Calculations on monocalcium aluminate (P2₁/m, no. 11) with r2SCAN+rVV10 yield an E_form of -3.38 eV/atom. As measured, CaAl2O4 (P21/c) has a formation enthalpy of -2327 kJ/mol (298 K).
With r2SCAN, we obtain for Sc4AsSe2 (Cmcm) an E_form of -1.45 eV/atom.
With r2SCAN, we obtain for Zn2Al2O5 (R3m) an E_form of -2.48 eV/atom.
Calculations on MgZn2Se3 (Cc) with HSE06 yield an E_form of -1.04 eV/atom.
With r2SCANh, we obtain for Cs₂SbBr₅ (I4mm, no. 107) an E_form of -1.44 eV/atom. When Cs2SbBr5 (phase not stated) is measured, the formation enthalpy is -264.5 kcal/mol (298 K).
Calculations on Y₄PtCd (F4̄3m, no. 216) with r2SCAN yield an E_form of -0.66 eV/atom.
Calculations on Cd₂OSe (I4̄2d, no. 122) with r2SCAN yield an E_form of -0.93 eV/atom.
With r2SCAN+U, we obtain for BaMn₂Fe₄O₁₁ (Cc, no. 9) an E_form of -1.98 eV/atom.
Calculations on pyrochlore gadolinium zirconate with r2SCAN yield an E_form of -3.75 eV/atom.
With r2SCAN+rVV10, we obtain for MgHg₂ZnTe₄ (I4̄, no. 82) an E_form of -0.46 eV/atom.
With r2SCAN+rVV10, we obtain for Mg₂CdZnS₄ (Pmn2₁, no. 31) an E_form of -1.26 eV/atom.
Calculations on Rb₇O₂Br₃ (I4/mmm, no. 139) with r2SCAN+rVV10 yield an E_form of -1.55 eV/atom.